Computed values

According to BEEF-vdW, TiMnPd6Zn8 in I4/mmm (remark: doubtful) has a density of states within about 0.4 eV of the Fermi level of 0.456 states/eV per atom, a spin polarisation near the Fermi level of -9.55 %, a largest spin moment on one atom of 3.538 μB and an energy of mixing from MnPd3Zn4 and TiPd3Zn4 in the P4/mmm structure of -0.445 meV/atom.